r2SCAN predicts that Mg2RuAl [Cmcm, No. 63] has a lattice constant a of 4.325 Å, a lattice constant b of 7.495 Å, a lattice constant c of 8.622 Å, a density of 4.198 g/cm³, a mean distance to the nearest neighbour of 2.668 Å and a mean distance from Al to its 3 nearest neighbours of 2.498 Å.

PBEsol gives an YSc2ZrSb2(100) slab [I4mm, No. 107] (8.3 Å thick) a calculated band gap of 0.0 eV.

r2SCAN gives Au7In6Sb2 [P-3m1, No. 164] a volume of 23 Å³ per atom.

OFR2 gives Al_i⁰ in HfPt5Al [P4/mmm, No. 123] (28-atom simulation cell, with respect to the elemental phases) (remark: doubtful: it includes the strain energy of another functional's geometry) a defect formation energy of -2.2 eV.

MACE-MPA-0 (machine-learned potential) gives TaMo6 [R-3m, No. 166] a volume of 16 Å³ per atom.

r2SCAN predicts that a neutral Pd vacancy (site 4 of 5) in WMnPd14 [P4/mmm] (32-atom cell) has a density of states within about 0.4 eV of the Fermi level of 0.926 states/eV per atom, a spin polarisation near the Fermi level of -1.81 %, a net spin moment of the cell of 8.935 μB and a largest spin moment on one atom of 4.229 μB.

r2SCAN predicts that Cu4Zn5 [I4/mmm, No. 139] has a density of states within about 0.2 eV of the Fermi level of 0.204 states/eV per atom.

vdW-DF2 gives Bi_Te (site 2 of 4) in HfTiSe2Te2 [P3m1, No. 156] (1 out of 12) a density of states within about 0.4 eV of the Fermi level of 0.403 states/eV per atom.

MACE-MPA-0 (machine-learned potential) gives Ag_Cu (5-fold site) in CaCu2As2 [Cmme, No. 67] (1 out of 12) a substitution energy of 0.5 eV.

PBEsol predicts that the (110) surface of perite (PbBiO2Cl) (5.1 Å thick) has an ionization potential of 5.4 eV.

HSE06+D3(BJ) predicts that Ta_Se⁰ (next to 1 Sn and 2 Ta) in HfTa2SnSe8 [P2/m, No. 10] (36-atom simulation cell, with respect to the elemental phases) (remark: doubtful: it includes the strain energy of another functional's geometry) has a defect formation energy of 2.4 eV.

HSE06 gives a Fr2ScAgCl6(110) slab [Fm-3m, No. 225] (11.0 Å thick) a calculated band gap of 4.6 eV.

HSE06+D3 gives Sc2Sb2Se3S3 [Pm, No. 6] a volume of 25 Å³ per atom.

PBEsol predicts that Ni_Al⁰ (next to 9 Al and 3 Ni) in NiCuAl2 [Cm, No. 8] (36-atom simulation cell, with respect to the elemental phases) has a defect formation energy of -0.4 eV.

r2SCAN+D4 predicts that a neutral Se interstitial in CdZnSe2 [I-42d] (32-atom cell, from the pure elements) has a defect formation energy of 1.9 eV.

AM05 gives a (100) slab of SrZnAsF (~8 Å thick) a calculated smallest direct gap of 1.394 eV.

HSE06 gives Bi substituting for Cd in CdPdPt2O6 [Cmmm] (1 in 4) a calculated widest gap near the Fermi level of 1.549 eV and a calculated gap between filled and empty levels of 0.000 eV.

PBEsol gives a LaIrIn2(001) slab [Cmcm, No. 63] (12.2 Å thick) a density of states within about 0.2 eV of the Fermi level of 0.637 states/eV per atom.

RS-DDH gives FrZnAs [P6_3/mmc, No. 194] a calculated widest gap near the Fermi level of 0.571 eV and a calculated gap between filled and empty levels of 0.571 eV.

r2SCAN gives Va_Pd⁰ in LaPd2O4 [I4_1/a, No. 88] (28-atom simulation cell, with respect to the elemental phases) a defect formation energy of 4.1 eV.

LAK gives a Mg2Pb3S4Se(11-20) slab [R-3m, No. 166] (4.0 Å thick) (remark: doubtful: it includes the strain energy of another functional's geometry) a surface energy of 0.2 J/m².

r2SCAN gives Cs4Au4I7Br5 [Cmm2, No. 35] a volume of 39 Å³ per atom.

HSE06 gives CaZn [R-3m, No. 166] (remark: doubtful: it includes the strain energy of another functional's geometry) an energy of formation of -0.2 eV per atom.

N12 predicts that the (010) surface of BaCuSn [C2/m] (8.7 Å film) has a density of states within about 0.2 eV of the Fermi level of 0.447 states/eV per atom.

GAM predicts that a Hf3NbCN2(010) slab [Imm2, No. 44] (4.5 Å thick) (remark: doubtful: it includes the strain energy of another functional's geometry) has a surface energy of 1.4 J/m².

BEEF-vdW gives a neutral La vacancy in LaNi4Zn2 [I4/mmm] (28-atom cell, from the pure elements) (remark: doubtful: it includes the strain energy of another functional's geometry) a defect formation energy of 3.1 eV.

PBEsol predicts that Rb_Ba in Ruddlesden-Popper Ba2ZrO4 [I4/mmm, No. 139] (1 out of 10) has a substitution energy of 4.1 eV.

PBEsol predicts that a MgLaIrGe2(100) slab [I-4m2, No. 119] (6.2 Å thick) has a surface energy of 1.4 J/m².

BEEF-vdW predicts that a MnAu4Ag(101) slab [P4/mmm, No. 123] (9.4 Å thick) (remark: not the ground state; doubtful: it includes the strain energy of another functional's geometry) has a surface energy of 1.0 J/m².

r2SCAN+SOC predicts that a Zr3N2(010) slab [Immm, No. 71] (9.0 Å thick) has a calculated band gap of 0.0 eV.

PET-MAD-S 1.6 (machine-learned potential) gives ZrGeSSe3 [P1, No. 1] (remark: doubtful: it includes the strain energy of another functional's geometry) an energy of mixing from Zr2SSe3 and Ge2SSe3 in the P-1 structure of 53.63 meV/atom.

PBEsol predicts that a (100) film of CaRuCuSi2 (about 8 Å thick) has a lattice constant a of 3.980 Å, a lattice constant b of 10.10 Å, a mean distance to the nearest neighbour of 2.455 Å and a height between the outermost atoms of 6.356 Å.